Crystal, Symmetry, Theory, Remark, Result
CaLuMn4Si4, P4/mmm, r2SCAN, -, modulus of rigidity (G) 61 GPa; tensile modulus 148 GPa
Hg2GeSiP4, I-4, r2SCAN, -, mass density 5.97 g cm⁻³; energy above the convex hull of competing phases 4 meV per atom; crystal binding energy relative to isolated atoms 2.94 eV/atom
Sn2Te5, C2/m, r2SCAN, -, mass density 5.63 g cm⁻³; energy above the convex hull of competing phases 60 meV per atom; crystal binding energy relative to isolated atoms 2.65 eV/atom
LaAgZnAs2, P3m1, ensemble Monte Carlo (on r2SCAN's valleys corrected by HSE06), "with imaginary phonons left out, with the atoms held under strain", electron drift velocity v_d at E = 100 kV/cm 0.41 10⁷ cm/s